With DFT-PBEsol, we obtain for the (010) surface of Ti3C2N in Immm a specific surface energy of 1.68 J m-2.
Calculations on a TiMo₂B₂(201) slab in P4/mbm, #127 with DFT-r2SCAN yield an E_ads(O) from r2SCAN of -1.903 eV.
Calculations on ZrTiTe₃ in P-31c, #163 with r2SCAN+rVV10 yield a mass density of 6.52 g/cm3, an energy relative to competing phases of 3 meV/atom, a cohesion energy of 4.67 eV per atom and a Fermi-level density of states of 0.37 per eV per atom.
With DFT (LDA), we obtain for Hf2Zr2O in P4/mmm an atomic volume of 17.4 Å³ per atom.
Calculations on BiAlTeO₆ in P312, #149 with G₀W₀@r2SCAN (with r2SCAN's spin-orbit coupling added) yield a calculated lowest direct energy gap at the G0W0 level including spin–orbit interaction of 4.02 eV and a calculated energy of the minimum direct gap above Eg in G₀W₀ with SO coupling of 0.04 eV.
With HSE06+D3, we obtain for ordered MgTe₀.₇₅Se₀.₂₅ in P-4m2, #115 a magnetic moment of 0.00 μ_B/atom.
With r2SCAN+rVV10, we obtain for KTlSnSe₅ in I4/mcm, #140 a magnetic moment of 0.00 μ_B/atom.
With r2SCANh, we obtain for ordered Ge₀.₁₂₅Si₀.₈₇₅ in P-43m, #215 an E_f of 0.00 eV per atom.